Task: estimate the HSE06//r2SCAN+rVV10 result for the reaction O(g) → O(surface) on 4H-SiC(11-20) with 14.9 O per nm² adsorbed onto the initially bare surface (simulation cell with a 1.07 nm² cross-section parallel to the surface) (remark: r2SCAN+rVV10 missed its lab check on metals; a lower structure may exist; a rebuilt layer, which a real surface needn't reach).
Answer: cumulative average reaction energy up to this coverage, starting from zero -6.51 eV

Q: What does HSE06 on r2SCAN geometries give for InGaZnO4 (R3m) with Mn on 11.1% of the In sites (1.4×10²¹ cm⁻³) (crystal with Ga and Zn in separate layers, periodic array of neutral dopants, at the undoped r2SCAN lattice, no spin-orbit coupling) (remark: not checked against measurements)?
A: The mean position of the majority-spin Mn d resonance in the conduction band with respect to the valence band top is 3.52 eV, the bottom of the majority-spin manganese d band within the conduction band above the valence-band edge is 3.48 eV, the upper edge of the majority-spin Mn d band in the conduction band, above the VBM is 3.56 eV, the occupancy of the Mn d level in the conduction band, majority spin is 0.0 % and the manganese share of the majority-spin Mn d band in the conduction band is 64 %.